Cu1 Mg1 Ni2 (space group I4/mmm) by r²SCAN -> ρλ product along the least favorable axis 8.73 ×10⁻¹⁶ Ω m²
Ba1 In1 Pt1 (space group C2/m) by r²SCAN -> ρλ product along the least favorable axis 55.6 ×10⁻¹⁶ Ω m²
Al1 Au2 La1 (space group R-3m) by r²SCAN -> ρλ product along the least favorable axis 24.2 ×10⁻¹⁶ Ω m²
Mn3 Na4 Ni1 S8 (space group R-3m) by r²SCAN -> ρλ product along the least favorable axis 134 ×10⁻¹⁶ Ω m², spin polarization of the current 100 %
FePd4Au5 (space group C2/m) by r²SCAN -> ρλ product along the least favorable axis 16.7 ×10⁻¹⁶ Ω m², spin polarization of the current 43 %
Ag1 Cl3 H4 N1 (space group P-4m2) by r²SCAN -> ρλ product along the least favorable axis 30.7 ×10⁻¹⁶ Ω m²
Ti2Ni2SnSb (space group R3m) by r²SCAN -> ρλ product along the least favorable axis 21.1 ×10⁻¹⁶ Ω m²
Ni2 Sn1 Y2 (space group Immm) by r²SCAN -> ρλ product along the least favorable axis 22.2 ×10⁻¹⁶ Ω m²
Al1 Co2 La1 (space group P63/mmc) by r²SCAN -> ρλ product along the least favorable axis 20.6 ×10⁻¹⁶ Ω m², spin polarization of the current 27 %
Ir2PdGa3 (space group P4/mmm) by r²SCAN -> ρλ product along the least favorable axis 15.9 ×10⁻¹⁶ Ω m²
Rh3PtZn4 (space group P4/mmm) by r²SCAN -> ρλ product along the least favorable axis 16.5 ×10⁻¹⁶ Ω m²
Co3 Cr1 Hf2 (space group R-3m) by r²SCAN -> ρλ product along the least favorable axis 12.8 ×10⁻¹⁶ Ω m², spin polarization of the current 27 %